Crystal & Symmetry & System & Method & Remark & Result \\
\hline
InAlP$_{2}$ & P$\bar{4}$m2 & Pb replacing In (Pb$_{In}$), Δμ$_{i}$ = 0 for all elements, relative to the elemental phases & HSE & not checked against measurements & ΔH$_{f}$ (E$_{F}$ = E$_{VBM}$ + E$_{g}$/2) 1.58 eV; most stable charge state with the Fermi level at midgap 1 e; formation energy in the +1 charge state with the Fermi level at the valence band maximum 0.45 eV; formation energy in the 0 charge state with the Fermi level at the valence band maximum 1.95 eV; formation energy in the -1 charge state with the Fermi level at the valence band maximum 3.80 eV \\
Ga3AlP4 & P-43m & Rh on Ga's site, an ordered alloy, with the pure elements as reservoirs & rev-vdW-DF2 with HSE06 band edges & a lower state may be missing; not checked against measurements & ΔH$_{f}$ (E$_{F}$ = E$_{VBM}$ + E$_{g}$/2) 1.72 eV; most stable charge state with the Fermi level at midgap 0.00 e \\
zircon-type ZrSiO$_{4}$ & - & Cu replacing Zr (Cu$_{Zr}$), Δμ$_{i}$ = 0 for all elements, relative to the elemental phases & r²SCAN with HSE06 band edges & not checked against measurements & ΔH$_{f}$ (E$_{F}$ = E$_{VBM}$ + E$_{g}$/2) 10.54 eV; most stable charge state with the Fermi level at midgap -2 e \\
tetragonal lead titanate & P4mm & Ba replacing Pb (Ba$_{Pb}$), Δμ$_{i}$ = 0 for all elements, relative to the elemental phases & rev-vdW-DF2 with HSE06 band edges & not checked against measurements & ΔH$_{f}$ (E$_{F}$ = E$_{VBM}$ + E$_{g}$/2) -4.17 eV; most stable charge state with the Fermi level at midgap 0.00 e \\
cubic scandium oxide & Ia$\bar{3}$ & Sr replacing Sc (Sr$_{Sc}$), substitutional 8a site bonded to 6 O, mean bond length at the site 2.12 Å, atoms exchanged with the pure elemental phases & r²SCAN with HSE06 band edges & a lower state may be missing; not checked against measurements & ΔH$_{f}$ (E$_{F}$ = E$_{VBM}$ + E$_{g}$/2) 3.66 eV; most stable charge state with the Fermi level at midgap -1 e \\
In$_{3}$AlAs$_{4}$ & P$\bar{4}$3m & Li replacing In (Li$_{In}$), chemically ordered alloy, elemental reservoirs (Δμ$_{i}$ = 0 for all species) & HSE & not checked against measurements & ΔH$_{f}$ (E$_{F}$ = E$_{VBM}$ + E$_{g}$/2) 1.15 eV; most stable charge state with the Fermi level at midgap -2 e; formation energy in the 0 charge state with the Fermi level at the valence band maximum 1.57 eV; formation energy in the -1 charge state with the Fermi level at the valence band maximum 1.79 eV; formation energy in the -2 charge state with the Fermi level at the valence band maximum 2.18 eV \\
fluorite calcium fluoride & - & Rh replacing Ca (Rh$_{Ca}$), Δμ$_{i}$ = 0 for all elements, relative to the elemental phases & HSE & a hybrid suits this metal reservoir poorly; not checked against measurements & ΔH$_{f}$ (E$_{F}$ = E$_{VBM}$ + E$_{g}$/2) 7.90 eV; most stable charge state with the Fermi level at midgap 0.00 e; formation energy in the +3 charge state with the Fermi level at the valence band maximum 1.83 eV; formation energy in the +2 charge state with the Fermi level at the valence band maximum 2.57 eV; formation energy in the +1 charge state with the Fermi level at the valence band maximum 4.45 eV; formation energy in the 0 charge state with the Fermi level at the valence band maximum 7.90 eV \\
MgZn$_{3}$Se$_{4}$ & P$\bar{4}$3m & Ag replacing Zn (Ag$_{Zn}$), chemically ordered alloy, elemental reservoirs (Δμ$_{i}$ = 0 for all species) & HSE & not checked against measurements & ΔH$_{f}$ (E$_{F}$ = E$_{VBM}$ + E$_{g}$/2) 1.81 eV; most stable charge state with the Fermi level at midgap -1 e; formation energy in the +1 charge state with the Fermi level at the valence band maximum 2.42 eV; formation energy in the 0 charge state with the Fermi level at the valence band maximum 2.59 eV; formation energy in the -1 charge state with the Fermi level at the valence band maximum 3.13 eV \\